We ran transition-state theory on optB88-vdW//r²SCAN+rVV10 on MoOCl4 adsorbed on a full inhibitor layer of aniline (bound by aniline → C6H6N* + ½ H2; 2.0 per nm²), less one molecule per cell, on clean W(110) surface (supercell area of 1.48 nm²) (remark: not checked against measurements; with estimated vibrations) and found that its Arrhenius activation energy of molecular desorption at 400 °C is 6.04 eV, its log10 of the first-order rate constant for molecular desorption in s⁻¹ at 250 °C is -40.3, its log10 of the first-order rate constant for molecular desorption in s⁻¹ at 400 °C is -27.3 and its log10 of the first-order rate constant for molecular desorption in s⁻¹ at 550 °C is -19.1.
When an O atom (bonded to 2 Ga and 1 Zn; 3.04 Å from the defect) at an O vacancy holding one H (charge +1; as H on metal; the missing O was bonded to 1 Ga and 3 Zn; nearest metals Ga at 1.8 Å, Zn at 1.9 Å, Zn at 2.9 Å, Zn at 3.1 Å and Ga at 3.3 Å) in melt-quenched amorphous InGaZnO₄ (quench rate 3 K/ps) is calculated with r²SCAN (remark: not checked against measurements; a learned potential made the glass; includes a lasting rearrangement of the glass; without the cell's charged background, about 0.2 eV higher per unit of positive charge; with the core hole its sign may differ), the O 1s binding energy shift in the initial-state approximation, relative to the O mean in the pristine film is -0.37 eV and the defect-induced initial-state shift in the O 1s binding energy of the same atom is 0.02 eV.